| Compound | Symmetry | Case | Functional | Remark | Result |
|---|---|---|---|---|---|
| ordered Hf₀.₅Ti₀.₅S₀.₅Se₁.₅ | Pm, no. 6 | two-dimensional crystal, 2-layer | r2SCAN meta-GGA | - | computed smallest direct gap 0.235 eV |
| (0001) SnPd₂Sc₂ surface | R3̄m, no. 166 | 4.9 Å thick film | r2SCAN meta-GGA | - | average nearest-neighbor distance 2.732 angstrom; distance between the top and bottom atomic planes of the slab 3.331 angstrom; min. internuclear distance 2.700 angstrom |
| (001) In₂PtSc surface | Cmcm, no. 63 | 11.4 Å thick film | r2SCAN+SOC | doubtful: it includes the strain energy of another functional's geometry | specific surface energy 1.3 J/m² |
| ordered Mg₀.₅Cd₀.₂₅Zn₀.₂₅O | Pm, no. 6 | neutral vacant cadmium site (VCd) (site 2 of 2), 32-atom cell, chemical potentials of the pure elements | r2SCAN+D3(BJ) | doubtful: it includes the strain energy of another functional's geometry | formation enthalpy 5.5 eV |
| SnBa₃N | P6₃/mmc, no. 194 | neutral vacant tin site (VSn), 30-atom cell, chemical potentials of the pure elements | optPBE-vdW | doubtful: it includes the strain energy of another functional's geometry | formation enthalpy 1.2 eV |
| HfZrAs2S2 | Imm2 | (100) surface, 5.3 Å film | HISS | - | computed Eg 0.0 eV |
| (100) GaZnCuIr surface | I4̄m2, no. 119 | 7.6 Å thick film | HSE06 hybrid DFT | - | work function Φ 4.4 eV |
| (110) AuSb surface | Fm3̄m, no. 225 | 6.0 Å thick film | PET-MAD-S 1.6 (machine-learned potential) | - | specific surface energy 0.5 J/m² |
| AlRh₈ | I4/mmm, no. 139 | - | DFT (PBEsol) | - | DOS near EF (about ±0.2 eV) 1.439 states/eV per atom; isotropic shear modulus μ (Hill approximation) 128.4 GPa; aggregate Young's modulus Y (VRH) 332.6 GPa; stiffness matrix element C11 467.4 GPa; stiffness matrix element C12 142.2 GPa; stiffness matrix element C13 202.0 GPa |
| ordered In₀.₅Ga₀.₅As | I4̄2m, no. 121 | neutral vacant arsenic site (VAs) (next to 1 Ga and 3 In), 32-atom cell, chemical potentials of the pure elements | HSE06 hybrid DFT | doubtful: it includes the strain energy of another functional's geometry | formation enthalpy 2.8 eV |
| AlAu₂Ca | Cmcm, no. 63 | - | mBEEF | - | DOS near EF (about ±0.4 eV) 0.352 states/eV per atom |
| MoW₂Ta₃ | Cmmm, no. 65 | - | AM05 | - | DOS near EF (about ±0.4 eV) 0.757 states/eV per atom |